Computed values

crystal, space group, theory, energy of formation of the compound per atom of indium at the RPA level [eV]
Pd7In5, "C2/m, #12", derived from the RPA on formation and cohesion (on r²SCAN's orbitals), -1.42
Y3In2, "P4/mbm, #127", derived from the RPA on formation and cohesion (on r²SCAN's orbitals), -1.11
InSb-I, -, derived from the RPA on formation and cohesion (on r²SCAN's orbitals), -0.33